amorphous phase of HfAl₂O₅, one He atom, bottleneck site of one supercell, within a ring formed by 4 Al and 4 O atoms, centred 1.26 Å from the closest atom of the undistorted network, shortest contact He···Al = 1.84 Å by transition-state theory on r2SCAN+rVV10 (remark: not checked against measurements; a learned potential made the glass; bonds of the glass change; uncertain by an order of magnitude or more; a real film may be far more permeable) → log10 of the permeability in mol/(m s Pa) (that cell's, dilute gas, 25 °C) -50.1, log10 of the permeability in mol/(m s Pa) (that cell's, dilute gas, 200 °C) -36.6, log10 of the permeability in mol/(m s Pa) (that cell's, dilute gas, 400 °C) -29.7
amorphous phase of SiO₂, one He atom by transition-state theory on r2SCAN on r2SCAN+rVV10 geometries (remark: not checked against measurements; a learned potential made the glass; uncertain by an order of magnitude or more) → log10 of the permeability in mol/(m s Pa) (dilute gas, 25 °C, median over 5 cells) -17.3, log10 of the permeability in mol/(m s Pa) (dilute gas, 200 °C, median over 5 cells) -15.8, log10 of the permeability in mol/(m s Pa) (dilute gas, 400 °C, median over 5 cells) -14.9, log10 of the permeability in mol/(m s Pa) (dilute gas, 900 °C, median over 5 cells) -14.1
phosphosilicate glass with one P to eight Si (modelled as Si32P4O74), one triplet O2 molecule, at one cell's bottleneck, in a ring of 9 Si, 1 P and 10 O atoms, centred 1.44 Å from the nearest atom of the undisturbed glass, closest contact O to O 2.55 Å by transition-state theory on r2SCAN+rVV10 (remark: not checked against measurements; the glass is a bond-switching model; the search can miss sites where the gas takes an electron or reacts; uncertain by an order of magnitude or more; a real film may be far more permeable) → log10 of the permeability in mol/(m s Pa) (that cell's, dilute gas, 25 °C) -28.1, log10 of the permeability in mol/(m s Pa) (that cell's, dilute gas, 200 °C) -23.3, log10 of the permeability in mol/(m s Pa) (that cell's, dilute gas, 400 °C) -20.8, log10 of the permeability in mol/(m s Pa) (that cell's, dilute gas, 900 °C) -18.2
a-SiOCN (11 at.% H, Si₄₀O₄₀N₁₈C₁₀H₁₄ supercell), one triplet O2 molecule by transition-state theory on PBE0-D3(BJ) on r2SCAN+rVV10 geometries (remark: not checked against measurements; the glass is a bond-switching model; the search can miss sites where the gas takes an electron or reacts; uncertain by an order of magnitude or more; a real film may be far more permeable; in some cells the barrier is only a lower bound for its path) → log10 of the permeability in mol/(m s Pa) (dilute gas, 25 °C, median over 5 cells) -26.0, log10 of the permeability in mol/(m s Pa) (dilute gas, 200 °C, median over 5 cells) -21.8, log10 of the permeability in mol/(m s Pa) (dilute gas, 400 °C, median over 5 cells) -19.7
amorphous phase of Ta₂O₅, one H2O molecule, passing through a ring of 6 Ta and 6 O at one periodic cell's bottleneck, centred 2.34 Å from the nearest atom of the undisturbed structure, closest contact 1.69 Å between H of the gas and O of the glass by transition-state theory on r2SCAN+rVV10 (remark: not checked against measurements; a learned potential made the glass; may hold only below about 10^-4 Pa; for the intact gas, which may also react with the glass; uncertain by an order of magnitude or more; a real film may be far more permeable) → log10 of the permeability in mol/(m s Pa) (that cell's, dilute gas, 25 °C) -15.1
a-C:H with 36 at.% H (modeled as C₉₆H₅₄), one H2O molecule, in the bottleneck ring (24 C) of one supercell, centered 1.65 Å from the nearest atom of the undistorted network, nearest contact 1.77 Å (H–C) by transition-state theory on r2SCAN+rVV10 (remark: not checked against measurements; the glass is a bond-switching model; may hold only below about 10^3 Pa; for the intact gas, which may also react with the glass; uncertain by an order of magnitude or more; a real film may be far more permeable) → log10 of the permeability in mol/(m s Pa) (that cell's, dilute gas, 25 °C) -26.5
amorphous silicon oxycarbide with 9% C and no H (modelled as Si42C10O64), one He atom by transition-state theory on PBE0-D3(BJ) on r2SCAN+rVV10 geometries (remark: not checked against measurements; the glass is a bond-switching model; uncertain by an order of magnitude or more; a real film may be far more permeable; in some cells the top is approximate, as no saddle converged) → log10 of the permeability in mol/(m s Pa) (dilute gas, 25 °C, median over 5 cells) -15.0, log10 of the permeability in mol/(m s Pa) (dilute gas, 200 °C, median over 5 cells) -14.2, log10 of the permeability in mol/(m s Pa) (dilute gas, 400 °C, median over 5 cells) -13.8, log10 of the permeability in mol/(m s Pa) (dilute gas, 900 °C, median over 5 cells) -13.3
porous carbon-doped oxide (SiCOH) with a methyl-to-silicon ratio of 2:3 (Si₂₇C₁₈O₄₅H₅₄ supercell), one CO molecule, bottleneck geometry for a single cell: centre to nearest atom of the empty glass 2.83 Å, shortest guest–glass separation C···H 2.77 Å by transition-state theory on r2SCAN+rVV10 (remark: not checked against measurements; the glass is a bond-switching model; the top is approximate, as no saddle converged; uncertain by an order of magnitude or more; a real film may be far more permeable) → log10 of the permeability in mol/(m s Pa) (that cell's, dilute gas, 25 °C) -11.5, log10 of the permeability in mol/(m s Pa) (that cell's, dilute gas, 200 °C) -12.1, log10 of the permeability in mol/(m s Pa) (that cell's, dilute gas, 400 °C) -12.3
fluorosilicate glass (SiOF) with 7% F (modelled as Si36F8O68), one HF molecule by transition-state theory on PBE0-D3(BJ) on r2SCAN+rVV10 geometries (remark: not checked against measurements; the glass is a bond-switching model; may hold only below about 10^4 Pa; uncertain by an order of magnitude or more; a real film may be far more permeable; in some cells the gas only turns or shifts at the saddle) → log10 of the permeability in mol/(m s Pa) (dilute gas, 25 °C, median over 5 cells) -15.9
amorphous phase of TiO₂, one H2O molecule by transition-state theory on rev-vdW-DF2 on r2SCAN+rVV10 geometries (remark: not checked against measurements; a learned potential made the glass; for the intact gas, which may also react with the glass; uncertain by an order of magnitude or more; a real film may be far more permeable; in some cells the gas reacts beyond the saddle, or a lower path may be missing, or the gas only turns or shifts at the saddle) → log10 of the permeability in mol/(m s Pa) (dilute gas, 200 °C, median over 5 cells) -33.7, log10 of the permeability in mol/(m s Pa) (dilute gas, 400 °C, median over 5 cells) -28.5
amorphous sp²-bonded BN, one H2 molecule, at one cell's bottleneck, centred 1.6 Å from the nearest atom of the undisturbed glass, closest contact H to N 1.50 Å by transition-state theory on r2SCAN+rVV10 (remark: not checked against measurements; the glass is a bond-switching model; for the intact gas, which may also react with the glass; the gas reacts beyond the saddle; uncertain by an order of magnitude or more; a real film may be far more permeable) → log10 of the permeability in mol/(m s Pa) (that cell's, dilute gas, 25 °C) -53.5, log10 of the permeability in mol/(m s Pa) (that cell's, dilute gas, 200 °C) -38.8, log10 of the permeability in mol/(m s Pa) (that cell's, dilute gas, 400 °C) -31.4
amorphous organosilica (SiCOH) with a quarter of its siloxane linkages replaced by Si-CH2-Si (represented by Si32C16O48H32), one triplet O2 molecule, at the bottleneck of one cell, ring of 8 Si, 2 C and 6 O atoms, centered 2.11 Å from the nearest atom of the unperturbed glass, shortest contact O–H 2.23 Å by transition-state theory on r2SCAN+rVV10 (remark: not checked against measurements; the glass is a bond-switching model; the search can miss sites where the gas takes an electron or reacts; uncertain by an order of magnitude or more; a real film may be far more permeable) → log10 of the permeability in mol/(m s Pa) (that cell's, dilute gas, 25 °C) -25.8, log10 of the permeability in mol/(m s Pa) (that cell's, dilute gas, 200 °C) -22.0, log10 of the permeability in mol/(m s Pa) (that cell's, dilute gas, 400 °C) -20.0
Si₂₈B₆P₄O₇₅ glass (a borophosphosilicate with Si, B and P in the atomic proportions 14:3:2), one Cl2 molecule, one amorphous cell, at its Si8P1O9 ring bottleneck, nearest atom 2.29 Å from the center in the gas-free matrix, minimum penetrant–matrix distance Cl–O 2.68 Å by transition-state theory on r2SCAN+rVV10 (remark: not checked against measurements; the glass is a bond-switching model; bonds of the glass change; may hold only below about 10^5 Pa; a lower path may be missing; uncertain by an order of magnitude or more; a real film may be far more permeable) → log10 of the permeability in mol/(m s Pa) (that cell's, dilute gas, 25 °C) -50.4
amorphous phase of Al₂SiO₅, one N2 molecule by transition-state theory on r2SCAN on r2SCAN+rVV10 geometries (remark: not checked against measurements; a learned potential made the glass; uncertain by an order of magnitude or more; a real film may be far more permeable; in some cells a lower path may be missing, or the top is approximate, as no saddle converged) → log10 of the permeability in mol/(m s Pa) (dilute gas, 25 °C, median over 5 cells) -71.0, log10 of the permeability in mol/(m s Pa) (dilute gas, 200 °C, median over 5 cells) -50.6, log10 of the permeability in mol/(m s Pa) (dilute gas, 400 °C, median over 5 cells) -40.2, log10 of the permeability in mol/(m s Pa) (dilute gas, 900 °C, median over 5 cells) -29.6
amorphous Si4O5N2, one Kr atom, at one cell's bottleneck, in a ring of 8 Si, 4 N and 4 O atoms, centred 1.77 Å from the nearest atom of the undisturbed glass, closest contact Kr to O 2.53 Å by transition-state theory on r2SCAN+rVV10 (remark: not checked against measurements; a learned potential made the glass; uncertain by an order of magnitude or more; a real film may be far more permeable) → log10 of the permeability in mol/(m s Pa) (that cell's, dilute gas, 25 °C) -79.3, log10 of the permeability in mol/(m s Pa) (that cell's, dilute gas, 200 °C) -55.4, log10 of the permeability in mol/(m s Pa) (that cell's, dilute gas, 400 °C) -43.3, log10 of the permeability in mol/(m s Pa) (that cell's, dilute gas, 900 °C) -31.0
organosilicate glass (SiCOH) with one methyl group to each Si (modelled as Si22C22O33H66), one Ne atom by transition-state theory on rev-vdW-DF2 on r2SCAN+rVV10 geometries (remark: not checked against measurements; the glass is a bond-switching model; uncertain by an order of magnitude or more; a real film may be far more permeable; in some cells the gas only turns or shifts at the saddle, or what the saddle joins is unconfirmed, or the barrier is only a lower bound for its path, or one of the path's saddles is unconfirmed, so the barrier may be too low) → log10 of the permeability in mol/(m s Pa) (dilute gas, 25 °C, median over 5 cells) -17.4, log10 of the permeability in mol/(m s Pa) (dilute gas, 200 °C, median over 5 cells) -15.9, log10 of the permeability in mol/(m s Pa) (dilute gas, 400 °C, median over 5 cells) -15.1
hydrogenated amorphous silicon, with 10% H (modelled as H12Si108), one H2O molecule by transition-state theory on PBE0-D3(BJ) on r2SCAN+rVV10 geometries (remark: not checked against measurements; a learned potential made the glass; for the intact gas, which may also react with the glass; uncertain by an order of magnitude or more; a real film may be far more permeable; in some cells the gas is partly an ion, which semilocal DFT favours, or a lower path may be missing, or what the saddle joins is unconfirmed, or one of the path's saddles is unconfirmed, so the barrier may be too low) → log10 of the permeability in mol/(m s Pa) (dilute gas, 200 °C, median over 5 cells) -42.8, log10 of the permeability in mol/(m s Pa) (dilute gas, 400 °C, median over 5 cells) -34.8
organosilicate glass (SiCOH) with one methyl group to three Si (modelled as Si30C10O55H30), one Cl2 molecule by transition-state theory on PBE0-D3(BJ) on r2SCAN+rVV10 geometries (remark: not checked against measurements; the glass is a bond-switching model; may hold only below about 10^4 Pa; uncertain by an order of magnitude or more; a real film may be far more permeable; in some cells a lower path may be missing, or the top is approximate, as no saddle converged) → log10 of the permeability in mol/(m s Pa) (dilute gas, 25 °C, median over 5 cells) -24.6
a-SiCN:H with 21 at.% H (modeled as Si₄₆N₃₂C₂₆H₂₈), one HF molecule, at the bottleneck of one cell, ring of 9 Si, 4 C and 5 N atoms, centered 1.35 Å from the nearest atom of the unperturbed glass, shortest contact H–H 1.80 Å by transition-state theory on r2SCAN+rVV10 (remark: not checked against measurements; the glass is a bond-switching model; may hold only below about 10^-1 Pa; for the intact gas, which may also react with the glass; uncertain by an order of magnitude or more; a real film may be far more permeable) → log10 of the permeability in mol/(m s Pa) (that cell's, dilute gas, 25 °C) -30.9
a-SiBCN (8 at.% H, Si₂₈B₂₄N₅₄C₈H₁₀ supercell), one Ne atom by transition-state theory on PBE0-D3(BJ) on r2SCAN+rVV10 geometries (remark: not checked against measurements; the glass is a bond-switching model; uncertain by an order of magnitude or more; a real film may be far more permeable; in some cells the top is approximate, as no saddle converged) → log10 of the permeability in mol/(m s Pa) (dilute gas, 25 °C, median over 5 cells) -22.1, log10 of the permeability in mol/(m s Pa) (dilute gas, 200 °C, median over 5 cells) -19.0, log10 of the permeability in mol/(m s Pa) (dilute gas, 400 °C, median over 5 cells) -17.4
non-crystalline SiC hydrogenated to 42 at.% H (cell formula Si₄₀C₄₄H₆₀), one N2 molecule by transition-state theory on r2SCAN on r2SCAN+rVV10 geometries (remark: not checked against measurements; the glass is a bond-switching model; uncertain by an order of magnitude or more; a real film may be far more permeable; in some cells the top is approximate, as no saddle converged) → log10 of the permeability in mol/(m s Pa) (dilute gas, 25 °C, median over 5 cells) -54.0, log10 of the permeability in mol/(m s Pa) (dilute gas, 200 °C, median over 5 cells) -39.7, log10 of the permeability in mol/(m s Pa) (dilute gas, 400 °C, median over 5 cells) -32.4
a-SiCN:H with 39 at.% H (modeled as Si₃₆N₂₂C₂₈H₅₄), one HF molecule, at the migration bottleneck of one glass model, centred 1.91 Å from the nearest atom before gas insertion, tightest contact 1.88 Å from guest H to host H by transition-state theory on r2SCAN+rVV10 (remark: not checked against measurements; the glass is a bond-switching model; may hold only below about 10^-1 Pa; for the intact gas, which may also react with the glass; uncertain by an order of magnitude or more; a real film may be far more permeable) → log10 of the permeability in mol/(m s Pa) (that cell's, dilute gas, 25 °C) -11.2
SiO₂ (amorphous, Si:OH = 6:1, model formula Si₃₆O₇₅H₆), one triplet O2 molecule by transition-state theory on PBE0-D3(BJ) on r2SCAN+rVV10 geometries (remark: not checked against measurements; the glass is a bond-switching model; the search can miss sites where the gas takes an electron or reacts; uncertain by an order of magnitude or more; a real film may be far more permeable) → log10 of the permeability in mol/(m s Pa) (dilute gas, 25 °C, median over 5 cells) -29.5, log10 of the permeability in mol/(m s Pa) (dilute gas, 200 °C, median over 5 cells) -23.9, log10 of the permeability in mol/(m s Pa) (dilute gas, 400 °C, median over 5 cells) -21.1
Si₄₄N₆₂H₂₆ supercell representing amorphous SiN:H with 20 at% H, one Ar atom, bottleneck site of one supercell, within a ring formed by 6 Si and 6 N atoms, centred 1.03 Å from the closest atom of the undistorted network, shortest contact Ar···H = 2.16 Å by transition-state theory on r2SCAN+rVV10 (remark: not checked against measurements; the glass is a bond-switching model; uncertain by an order of magnitude or more; a real film may be far more permeable) → log10 of the permeability in mol/(m s Pa) (that cell's, dilute gas, 25 °C) -83.2, log10 of the permeability in mol/(m s Pa) (that cell's, dilute gas, 200 °C) -57.7, log10 of the permeability in mol/(m s Pa) (that cell's, dilute gas, 400 °C) -44.7
amorphous phase of HfSiO₄, one Ne atom, one amorphous cell, at its Hf4Si2O6 ring bottleneck, nearest atom 1.99 Å from the center in the gas-free matrix, minimum penetrant–matrix distance Ne–O 2.41 Å by transition-state theory on r2SCAN+rVV10 (remark: not checked against measurements; a learned potential made the glass; uncertain by an order of magnitude or more; a real film may be far more permeable) → log10 of the permeability in mol/(m s Pa) (that cell's, dilute gas, 25 °C) -21.3, log10 of the permeability in mol/(m s Pa) (that cell's, dilute gas, 200 °C) -18.6, log10 of the permeability in mol/(m s Pa) (that cell's, dilute gas, 400 °C) -17.1, log10 of the permeability in mol/(m s Pa) (that cell's, dilute gas, 900 °C) -15.6
BSG (Si₃₀B₈O₇₂, B:Si = 4:15), one Ar atom, one amorphous cell, at its Si8B3O11 ring bottleneck, nearest atom 1.92 Å from the center in the gas-free matrix, minimum penetrant–matrix distance Ar–O 2.67 Å by transition-state theory on r2SCAN+rVV10 (remark: not checked against measurements; the glass is a bond-switching model; may hold only below about 10^5 Pa; uncertain by an order of magnitude or more; a real film may be far more permeable) → log10 of the permeability in mol/(m s Pa) (that cell's, dilute gas, 25 °C) -29.3